DFT results

At the HISS+SOC level, Ag5 La1 (F-43m) shows a DOS near EF (about ±0.2 eV) of 0.448 states/eV per atom.
According to OFR2, Ti3 W5 (Im-3m) has a V/N of 15.6 Å³ per atom.